CaLaAs (P4/nmm, No. 129) | r2SCAN+rVV10 | maximum local magnetic moment 0.29 Bohr magnetons | μ<sub>0M</sub> 0.00 T | abs(P(E<sub>F</sub>)) 0.0 % | ferromagnetic stabilization energy relative to the lowest competing magnetic order -11 meV per magnetic atom
Re<sub>2</sub>FeB<sub>2</sub> (Immm, No. 71) | DFT (r2SCAN) | maximum local magnetic moment 1.62 Bohr magnetons | μ<sub>0M</sub> 0.35 T | abs(P(E<sub>F</sub>)) 19 % | ferromagnetic stabilization energy relative to the lowest competing magnetic order 17 meV per magnetic atom
Y<sub>7</sub>Fe<sub>14</sub>Co<sub>8</sub>C (Fm-3m, No. 225) | DFT (r2SCAN) | maximum local magnetic moment 2.95 Bohr magnetons | μ<sub>0M</sub> 1.22 T | abs(P(E<sub>F</sub>)) 54 % | ferromagnetic stabilization energy relative to the lowest competing magnetic order 192 meV per magnetic atom
Eu2AlUO6 (Fm-3m) | DFT (r2SCAN) | maximum local magnetic moment 6.85 Bohr magnetons | μ<sub>0M</sub> 1.33 T | ferromagnetic stabilization energy relative to the lowest competing magnetic order 5 meV per magnetic atom
CrV2Cl6 (Pc) | r2SCAN+U+rVV10 | maximum local magnetic moment 3.48 Bohr magnetons | μ<sub>0M</sub> 0.00 T | ferromagnetic stabilization energy relative to the lowest competing magnetic order -83 meV per magnetic atom
ScWF<sub>6</sub> (Fm-3m, No. 225) | DFT (r2SCAN) | maximum local magnetic moment 1.44 Bohr magnetons | μ<sub>0M</sub> 0.00 T | ferromagnetic stabilization energy relative to the lowest competing magnetic order -11 meV per magnetic atom
ZnMnF<sub>6</sub> (R-3, No. 148) | DFT (PBE) | maximum local magnetic moment 2.39 Bohr magnetons | μ<sub>0M</sub> 0.34 T | ferromagnetic stabilization energy relative to the lowest competing magnetic order 1 meV per magnetic atom; vs observed: saturation moment per atom 0.359 μB (LiSbF6 type, 4.2 K, magnetization vs 1/H)
Ba<sub>4</sub>Mn<sub>3</sub>NbO<sub>12</sub> (R-3m, No. 166) | DFT (r2SCAN) | maximum local magnetic moment 2.87 Bohr magnetons | μ<sub>0M</sub> 0.00 T | ferromagnetic stabilization energy relative to the lowest competing magnetic order -29 meV per magnetic atom